trigonal Al1 Ca2 Ga6 (P-3m1) / DFT-r2SCAN / reflectance at a wavelength of 450 nm 67 % / reflectance at a wavelength of 550 nm 69 % / reflectance at a wavelength of 633 nm 66 % / reflectance at a wavelength of 650 nm 66 %
monoclinic Pt2 Se3 V1 (P21/m) / r2SCAN+rVV10 / average Bader volume per Pt atom 19.4 Å^3 / average Bader volume per V atom 9.8 Å^3 / average Bader volume per Se atom 25.5 Å^3
C7H4Cl5FOTi (P21/c) / r2SCAN+rVV10 / titanium 3d occupation number per atom 2.2 / centre of gravity of the occupied Ti 3d states with respect to the top of the valence band -2.71 eV / hydrogen 1s occupation number per atom 0.7 / centre of gravity of the occupied H 1s states with respect to the top of the valence band -5.33 eV / carbon 2p occupation number per atom 2.6 / centre of gravity of the occupied C 2p states with respect to the top of the valence band -4.61 eV
tetragonal Ir2 Nb1 W1 (P4/mmm) / DFT-r2SCAN / ωp 7.62 eV / r.m.s. Fermi speed 7.31 ×10⁵ m/s / λ × ρ0 6.57 ×10⁻¹⁶ Ω m² / ħω_p,min 7.34 eV / maximum plasma frequency 7.76 eV / ρλ product along the best axis 6.15 ×10⁻¹⁶ Ω m²
Li3WF7 (R3m) / r2SCAN+U / effective mass of holes in the a–b plane 34 m_0 / c-axis hole mass mh,c 46 m_0
monoclinic Br6 Ir1 K2 (C2/m) / DFT-r2SCAN / average spin moment per Ir atom including induced moments 1 μ_B
rhombohedral Hg1 S4 Tl8 (R-3m) / DFT-HSE06 / theoretical electronic band gap Eg with SOC included 0.00 eV
monoclinic In1 O6 Ta1 V1 (C2/c) / DFT-HSE06 / theoretical energy band gap 2.61 eV
hexagonal Al2 Rh1 Ti6 (P-62m) / DFT-r2SCAN / formation enthalpy -0.40 eV atom⁻¹
hexagonal Bi3 Sc3 Zr2 (P63/mcm) / DFT-r2SCAN / closest Sc–Bi contact distance 2.92 Å / minimum Zr–Zr interatomic distance 2.96 Å
orthorhombic As3 Co1 Mn3 Rh2 (Amm2) / DFT-r2SCAN / magnetization 0.93 T / spin polarization at the Fermi level -5 %
trigonal Ac1 Ca1 O6 Os1 (P312) / DFT-r2SCAN / closest Os–O contact distance 1.88 Å / closest Ca–O contact distance 2.29 Å / closest Ac–O contact distance 2.52 Å
orthorhombic B24 La1 Sr3 (Cmmm) / DFT-r2SCAN / single-crystal elastic constant C11 453 GPa / single-crystal elastic constant C12 15.8 GPa / single-crystal elastic constant C13 15.8 GPa / single-crystal elastic constant C22 319 GPa / single-crystal elastic constant C23 149 GPa / single-crystal elastic constant C33 319 GPa
trigonal Ba1 Br9 Cs3 Ge2 (P-3m1) / r2SCAN+rVV10 / electron mass m* in the basal (ab) plane 0.55 m_0 / effective mass of electrons along the crystallographic c axis 0.80 m_0
tetragonal As4 Ni3 Sr2 Zn1 (P-4m2) / DFT-r2SCAN / interband ε2 at 0.5 eV 62 / interband ε2 at 0.75 eV 45 / interband ε2 at 1 eV 24 / interband ε2 at 1.25 eV 13 / interband ε2 at 1.5 eV 11 / interband ε2 at 2 eV 5.5
monoclinic C1 O5 Y2 (C2/c) / DFT-r2SCAN / average Bader volume per Y atom 12.4 Å^3 / average Bader volume per C atom 2.7 Å^3 / average Bader volume per O atom 13.9 Å^3